Calculated properties

OH-terminated α-cristobalite SiO2(101) with 4.9 single Si-OH groups per nm², band of the bend of OH bonded to Hf and Si (one mode per cell) at the reacting site before the step O-HfCl3* + H2Se → O-HfCl2(SeH)* + HCl (earlier: HfCl4 binds at O-H and loses Cl as HCl), A_cell = 1.6 nm² by PBEsol (remark: not checked against measurements; rough, from few k-points) -> IR intensity per cell summed over both in-plane directions 96 km/mol
amorphous Si3N4 with 4.3 NH2 and 4.3 NH per nm², band of the antisymmetric N-C stretch of CH3 bonded to N (mixed with the rock of CH3 bonded to N; the higher in wavenumber of 2 such; 3 modes per cell) at the reacting site after the step N-H* + Hf(NMe2)4 → N-Hf(NMe2)3* + HNMe2, 1.2 nm² cell by PBEsol (remark: not checked against measurements; one small patch, and a learned potential made the glass; the product may have lower forms) -> per-cell infrared absorption intensity for light polarized normal to the surface 9.2 km/mol
Si(100)-(2×1), with one H on each dimer atom, band of the rock of CH3 bonded to Si (mixed with the antisymmetric Si-C stretch of CH3 bonded to Si; the 2nd highest in wavenumber of 3 such; 2 modes per cell) at the reacting site after the step Si-H* + SiMe3Cl → Si-SiMe3* + HCl, 1.2 nm² cell by r²SCAN+rVV10 (remark: not checked against measurements; the product may have lower forms) -> per-cell infrared absorption intensity for light polarized normal to the surface 0.3 km/mol
a-InGaZnO4 surface at a coverage of 6.9 OH/nm², band of the O-H stretch of OH bonded to Ga (one mode per cell) at the reacting site before the step O-H* + WF6 → O-WF5* + HF, A_cell = 1.2 nm² by r²SCAN+rVV10 (remark: not checked against measurements; one small patch, and a learned potential made the glass) -> per-cell infrared absorption intensity for light polarized normal to the surface 7.9 km/mol